DFT results

bixbyite In2O3, substitutional technetium on the indium site, In site with O coordination number 6 and average bond distance 2.18 Å, supercell moment 2 μB for charge +2, 3 μB for charge +1, metastable atomic arrangement for charge +2 by HSE06 + one-dimensional multiphonon theory (remark: other routes probably dominate; depends on where the coupling is taken; such values missed their lab check badly, and real capture can be far faster) => σ_n (direct multiphonon, 300 K, q = +2) 2.3e-17 cm², σ_n (direct multiphonon, 150 K, q = +2) 2.2e-17 cm², σ_n (direct multiphonon, 450 K, q = +2) 3.1e-17 cm², electron capture coefficient C_n at 300 K by direct multiphonon capture, initial charge state +2 5.7e-10 cm³/s, E_σ for electron capture near 300 K, initial charge state q = +2 0.02 eV
4H-SiC, vacancy-aluminum pair (Va_C–Al_Si), Si on h and C on k, m = 0 μB at charge -1, m = 1 μB at charge -2, q = -1 in a metastable configuration by HISS + one-dimensional multiphonon theory with HSE06 coupling (remark: the spin is unsure; a lower electronic state was found; depends on where the coupling is taken; such values missed their lab check badly, and real capture can be far faster) => σ_n (direct multiphonon, 300 K, q = -1) 1.5e-20 cm²
wurtzite GaN (P63mc), Sc on Ga's site next to interstitial N, net spin 1 μB at charge +2 and 2 μB at charge +1 by DD-r2SCAN + one-dimensional multiphonon theory with HSE06 coupling (remark: the carrier changes its orbital on the way; from an extrapolated curve; such values missed their lab check badly, and real capture can be far faster) => hole trapping cross-section at 300 K, direct multiphonon mechanism, trap charge +1 before capture 1.9e-17 cm²
beta-Ga2O3 (C2/m), vacancy-fluorine pair (Va_Ga–F_O), with the Ga site 4-coordinated by O (⟨d⟩ = 1.84 Å) and the O site 3-coordinated by Ga (⟨d⟩ = 1.91 Å), net spin moment 3 μ_B at q = +1, 2 μ_B at q = 0, q = +1 metastable by HSE06 + one-dimensional multiphonon theory (remark: the carrier changes its orbital on the way; the host also self-traps holes; from an extrapolated curve; such values missed their lab check badly, and real capture can be far faster) => hole trapping cross-section at 300 K, direct multiphonon mechanism, trap charge 0 before capture 6.9e-16 cm², hole trapping cross-section at 150 K, direct multiphonon mechanism, trap charge 0 before capture 5.5e-16 cm², hole trapping cross-section at 450 K, direct multiphonon mechanism, trap charge 0 before capture 8.2e-16 cm², hole capture coefficient C_p at 300 K by direct multiphonon capture, initial charge state 0 4.2e-09 cm³/s, activation energy of the hole capture cross section near 300 K for charge state 0 0.01 eV
monoclinic HfO2 (P21/c), iron interstitial, net spin moment: 4 μB for charge +2, 3 μB for charge +1 by DD-r2SCAN + one-dimensional multiphonon theory with HSE06 coupling (remark: other routes probably dominate; depends on where the coupling is taken; such values missed their lab check badly, and real capture can be far faster) => σ_n (direct multiphonon, 300 K, q = +2) 1.8e-23 cm²
ZrHfO4 (Pc), nitrogen interstitial, overall spin moment 0 μB when the defect charge is +5, 1 μB when it is +4, metastable arrangement when it is +4 by r2SCAN + one-dimensional multiphonon theory with HSE06 coupling (remark: a lower electronic state was found; one charge is never the lowest (negative U); an unsure charge correction; one vibration describes it poorly; one charge would lose its carrier to a band; a lower structure may be missing; from an extrapolated curve; other routes probably dominate; near or past the s-wave limit, so it only shows fast capture; such values missed their lab check badly, and real capture can be far faster) => σ_n (direct multiphonon, 300 K, q = +5) 3.2e-14 cm²
zincblende GaAs, substitutional gold on the gallium site, net spin moment: 1 μB for charge -1, 0 μB for charge -2 by HSE06 + one-dimensional multiphonon theory (remark: from an extrapolated curve; other routes probably dominate; such values missed their lab check badly, and real capture can be far faster) => hole trapping cross-section at 300 K, direct multiphonon mechanism, trap charge -2 before capture 4.3e-23 cm², hole trapping cross-section at 450 K, direct multiphonon mechanism, trap charge -2 before capture 8.3e-21 cm², hole capture coefficient C_p at 300 K by direct multiphonon capture, initial charge state -2 6.6e-16 cm³/s, activation energy of the hole capture cross section near 300 K for charge state -2 0.34 eV
monoclinic ZrO2 (P21/c), substitutional platinum on the zirconium site, net spin moment: 1 μB for charge +1, 0 μB for charge 0 by r2SCAN + one-dimensional multiphonon theory with HSE06 coupling (remark: the host also self-traps holes; from an extrapolated curve; near or past the s-wave limit, so it only shows fast capture; such values missed their lab check badly, and real capture can be far faster) => hole trapping cross-section at 300 K, direct multiphonon mechanism, trap charge 0 before capture 4.6e-15 cm²
Si-I, indium-gallium pair (In_Si–Ga_Si), net spin moment: 0 μB for charge 0, 1 μB for charge -1 by r2SCAN + one-dimensional multiphonon theory with HSE06 coupling (remark: from an extrapolated curve; such values missed their lab check badly, and real capture can be far faster) => σ_n (direct multiphonon, 300 K, q = 0) 1.3e-16 cm²
rutile TiO2 (P42/mnm), substitutional rhodium on the titanium site, net spin moment: 3 μB for charge +2, 2 μB for charge +1 by HSE06 + one-dimensional multiphonon theory (remark: depends on the cell's size; the host also self-traps holes; from an extrapolated curve; other routes probably dominate; such values missed their lab check badly, and real capture can be far faster) => hole trapping cross-section at 300 K, direct multiphonon mechanism, trap charge +1 before capture 7.4e-18 cm², hole trapping cross-section at 150 K, direct multiphonon mechanism, trap charge +1 before capture 1.9e-18 cm², hole trapping cross-section at 450 K, direct multiphonon mechanism, trap charge +1 before capture 1.3e-17 cm², hole capture coefficient C_p at 300 K by direct multiphonon capture, initial charge state +1 5.3e-11 cm³/s, activation energy of the hole capture cross section near 300 K for charge state +1 0.04 eV
ZB InP, indium antisite on the phosphorus site, net spin moment: 3 μB for charge +1, 2 μB for charge 0 by DD-r2SCAN + one-dimensional multiphonon theory with HSE06 coupling (remark: from an extrapolated curve; other routes probably dominate; depends on where the coupling is taken; such values missed their lab check badly, and real capture can be far faster) => σ_n (direct multiphonon, 300 K, q = +1) 8.3e-20 cm²
wurtzite AlN (P63mc), B on Al's site next to a vacancy of N, net spin 0 μB at charge +1 and 1 μB at charge 0 by r2SCAN + one-dimensional multiphonon theory with HSE06 coupling (remark: other routes probably dominate; such values missed their lab check badly, and real capture can be far faster) => σ_n (direct multiphonon, 300 K, q = +1) 3.5e-16 cm²